Calculated properties

According to r²SCAN+rVV10, monoclinic Ba<sub>3</sub>Ge<sub>2</sub>N<sub>2</sub> (#11) has a width of the hyperbolic range of photon energy of 0.60 eV, a chroma C* of 3, a lightness L* of 64, a redness a* of -1, a yellowness b* of 3 and a least plasma energy over polarisations of 0.41 eV. According to r²SCAN, Ti2SiC (P63/mmc) has a phonon-limited resistivity at 300 K along the best direction in r2SCAN, with any correction for spin-orbit coupling of 17.05 μΩ cm.